hexagonal NbSi2 (P6222), vacancy-mediated migration of gold, substituting for Si, as a complex with a vacant Si site by DFT-r2SCAN (remark: not checked against measurements; activation energies built on it missed their lab check) => migration energy along [001] 0.93 eV, upper limit on the migration energy for diffusion in all three dimensions 1.07 eV, E_saddle,max (solute hops) − E_min (solute–vacancy pair) 0.65 eV
Ru2Al3 (I4/mmm), Be migration by the vacancy mechanism, on Al's site, paired with a vacancy of Al by PBEsol on r2SCAN geometries (remark: not checked against measurements; activation energies built on it missed their lab check) => Em in the (001) plane 0.92 eV, upper limit on the migration energy for diffusion in all three dimensions 3.54 eV, E_saddle,max (solute hops) − E_min (solute–vacancy pair) 0.92 eV
diffusion of the pair of substitutional Mg and a vacancy on Si sites along the (011) twin boundary in MnP-type NiSi by DFT-PBEsol (remark: not checked against measurements) => migration barrier along [100] 1.67 eV, migration barrier along [01-1] 1.67 eV, lowest activation energy for migration along the boundary minus that in the bulk 0.26 eV, migration barrier in the easiest direction minus the bulk's, plus the segregation energy -0.16 eV
cubic TiC (Fm-3m), interstitial chromium (Cr_i) diffusion by PBEsol on r2SCAN geometries (remark: not checked against measurements) => migration energy for three-dimensional diffusion 0.58 eV, solution energy at the highest saddle point, relative to bulk Cr 7.31 eV
HfB2 (P6/mmm), V migration by the vacancy mechanism, on Hf's site, paired with a vacancy of Hf by optB86b-vdW on r2SCAN geometries (remark: not checked against measurements; activation energies built on it missed their lab check) => Em in the (001) plane 5.95 eV, upper limit on the migration energy for diffusion in all three dimensions 8.82 eV, E_saddle,max (solute hops) − E_min (solute–vacancy pair) 5.36 eV
diffusion of the pair of substitutional Ni and a vacancy on Ti sites in bulk C54 TiSi2 by DFT-r2SCAN (remark: not checked against measurements) => migration energy barrier 4.02 eV
orthorhombic IrSi (Pnma), interstitial platinum (Pt_i) diffusion, lattice constants ordered as b < a < c by DFT-r2SCAN (remark: not checked against measurements) => migration energy along [010] 1.73 eV, migration energy for three-dimensional diffusion 2.46 eV, solution energy at the highest saddle point, relative to bulk Pt 3.51 eV, ΔE (true interstitial − most stable form, on a host atom's site) 0.57 eV, migration barrier for purely interstitial diffusion, without occupying a host lattice site 1.55 eV
bromellite (BeO), interstitial sulfur (S_i) diffusion, path: the lowest for long-range travel, charge -2 by DFT-r2SCAN (remark: not checked against measurements) => Em 3.64 eV, volume of migration, defined as +∂Em/∂p 2.8 Å³, rate of change of the diffusion barrier with equibiaxial tensile strain in the (001) plane -251 meV/%, minimum strain derivative of the migration barrier over orientations, uniaxial stress along [100] (tensile strain positive) -239 meV/%, max. dE_m/dε over orientations (uniaxial stress ∥ [100], tensile ε > 0) 75 meV/%